MgAg (R-3m) / DFT-PBEsol / near-Fermi-level density of states (DOS, window half-width ≈ 0.4 eV): 0.287 states/eV per atom
AlIn (P4/mmm) / DFT-r2SCAN / near-Fermi-level density of states (DOS, window half-width ≈ 0.4 eV): 0.404 states/eV per atom
rock-salt TaC (Fm-3m) / DFT-r2SCAN (remark: doubtful) / near-Fermi-level density of states (DOS, window half-width ≈ 0.4 eV): 0.297 states/eV per atom
Hf3ZrN4 (Pm-3m) / DFT-PBEsol / near-Fermi-level density of states (DOS, window half-width ≈ 0.4 eV): 0.309 states/eV per atom / isotropic shear modulus μ (Hill approximation): 166.4 GPa / Young's modulus (Voigt–Reuss–Hill average): 418.2 GPa / highest zone-center phonon frequency of the computed cell: 528.6 1/cm / mixing energy relative to ZrN and HfN in the Fm-3m structure: 0.879 meV/atom / Poisson's ratio (Voigt–Reuss–Hill average): 0.256
TaTiAl6 (Cmmm) / DFT-PBEsol / near-Fermi-level density of states (DOS, window half-width ≈ 0.4 eV): 0.316 states/eV per atom / isotropic shear modulus μ (Hill approximation): 103.6 GPa / Young's modulus (Voigt–Reuss–Hill average): 243.7 GPa / highest zone-center phonon frequency of the computed cell: 386.7 1/cm / mixing energy relative to TiAl3 and TaAl3 in the I4/mmm structure: -6.050 meV/atom / Poisson's ratio (Voigt–Reuss–Hill average): 0.177
HfBe (Cmmm) / DFT-PBEsol / near-Fermi-level density of states (DOS, window half-width ≈ 0.4 eV): 0.308 states/eV per atom / isotropic shear modulus μ (Hill approximation): 73.38 GPa / Young's modulus (Voigt–Reuss–Hill average): 185.0 GPa / highest zone-center phonon frequency of the computed cell: 481.9 1/cm / Poisson's ratio (Voigt–Reuss–Hill average): 0.261 / polycrystalline P-wave velocity: 4.637 km s⁻¹
Sc4Ag3Rh (Im-3m) / DFT (LDA) / near-Fermi-level density of states (DOS, window half-width ≈ 0.4 eV): 0.810 states/eV per atom / mixing energy relative to ScRh and ScAg in the Pm-3m structure: 36.04 meV/atom
molybdenum (Mo) (Im-3m) / DFT-PBEsol / near-Fermi-level density of states (DOS, window half-width ≈ 0.4 eV): 0.650 states/eV per atom / isotropic shear modulus μ (Hill approximation): 125.5 GPa / Young's modulus (Voigt–Reuss–Hill average): 327.5 GPa / single-crystal elastic constant C11: 492.2 GPa / single-crystal elastic constant C12: 174.1 GPa / single-crystal elastic constant C44: 107.0 GPa; vs experiment: shear modulus = 125 GPa (bcc, polycrystal), Young's modulus = 324 GPa (wire), C11 = 460 GPa (bcc, single crystal, 298 K), C12 = 176 GPa (single crystal, 293 K, ultrasonic), C44 = 107 GPa (bcc (A2))
BaLi (Pm-3m) / DFT-PBE / near-Fermi-level density of states (DOS, window half-width ≈ 0.4 eV): 1.153 states/eV per atom / mixing energy relative to Ba and Li in the Im-3m structure: 37.81 meV/atom
CoNiAl2 (P4/mmm) / DFT-PBEsol / near-Fermi-level density of states (DOS, window half-width ≈ 0.4 eV): 0.582 states/eV per atom / spin polarisation near the Fermi level: 0.29 % / largest single-site spin moment (m_max): 0.223 Bohr magnetons / mixing energy relative to NiAl and CoAl in the Pm-3m structure: 19.94 meV/atom
LuTi3N4 (Pm-3m) / PW91 / near-Fermi-level density of states (DOS, window half-width ≈ 0.4 eV): 0.382 states/eV per atom
K3Ba (Fm-3m) / optB88-vdW / near-Fermi-level density of states (DOS, window half-width ≈ 0.4 eV): 1.151 states/eV per atom / mixing energy relative to K and Ba in the Im-3m structure: 101.4 meV/atom
ZrNbC2 (P4/mmm), SL with (m, n) = (1, 1) / DFT-PBEsol / near-Fermi-level density of states (DOS, window half-width ≈ 0.4 eV): 0.307 states/eV per atom / intraband plasma frequency ωp (isotropic average): 5.919 eV / in-plane Drude plasma frequency: 5.750 eV / intraband plasma energy for polarisation parallel to the c axis: 6.243 eV / mean ρ0 × λ over crystal directions: 10.13 10⁻¹⁶ Ω m² / in-plane ρλ product: 10.61 10⁻¹⁶ Ω m²
Ag3Pt (Pm-3m) / WC+SOC / near-Fermi-level density of states (DOS, window half-width ≈ 0.4 eV): 0.349 states/eV per atom
Al3Pb (Pm-3m) / rSCAN (remark: doubtful) / near-Fermi-level density of states (DOS, window half-width ≈ 0.4 eV): 0.463 states/eV per atom
Na (R-3m) / TPSS / near-Fermi-level density of states (DOS, window half-width ≈ 0.4 eV): 0.479 states/eV per atom
hexagonal magnesium diboride / MS2 / near-Fermi-level density of states (DOS, window half-width ≈ 0.4 eV): 0.218 states/eV per atom
hexagonal tantalum diboride / DFT-PBE / near-Fermi-level density of states (DOS, window half-width ≈ 0.4 eV): 0.332 states/eV per atom
B2 CoAl (Pm-3m) / DFT-PBE (remark: doubtful) / near-Fermi-level density of states (DOS, window half-width ≈ 0.4 eV): 0.422 states/eV per atom
TaNb2B6 (R-3m) / DFT-PBE (remark: doubtful) / near-Fermi-level density of states (DOS, window half-width ≈ 0.4 eV): 0.329 states/eV per atom
SrFe2As2 (Fmmm) / revTPSS / near-Fermi-level density of states (DOS, window half-width ≈ 0.4 eV): 0.730 states/eV per atom
TaMo (P4/mmm), 3 + 3 superlattice / DFT-PBEsol / near-Fermi-level density of states (DOS, window half-width ≈ 0.4 eV): 0.655 states/eV per atom / intraband plasma frequency ωp (isotropic average): 6.876 eV / in-plane Drude plasma frequency: 7.357 eV / intraband plasma energy for polarisation parallel to the c axis: 5.796 eV / mean ρ0 × λ over crystal directions: 7.747 10⁻¹⁶ Ω m² / in-plane ρλ product: 6.776 10⁻¹⁶ Ω m²
Sr3Ca (Pm-3m) / DFT-PBE (remark: doubtful: the average over energy may be far from the value at the Fermi level itself, and can even change the other way) / near-Fermi-level density of states (DOS, window half-width ≈ 0.4 eV): 1.243 states/eV per atom
CaGa2 (P63/mmc) / DFT-PBE / near-Fermi-level density of states (DOS, window half-width ≈ 0.4 eV): 0.167 states/eV per atom